DFT results

| compound | symmetry | functional | states at the Fermi level [per eV per atom] |
|---|---|---|---|
| LaAg₂Sn₂ | C2/m | r2SCAN | 0.30 |
| Fe₂Ni₃Ir₂ | C2/m | r2SCAN | 0.87 |
| MgNb₅Rh₆ | P2/m | r2SCAN | 0.68 |
| Fe₂CoPt₉ | P4/mmm | r2SCAN | 0.77 |
| Zr4C3 | C2/m | r2SCAN | 0.32 |
| Nb2WO7F | Cmmm | r²SCAN+U | 0.16 |
| Ba₃SrSn₁₂ | Pmm2 | r2SCAN | 0.38 |
| Sc₆SbSe₅ | C2/m | r2SCAN | 0.55 |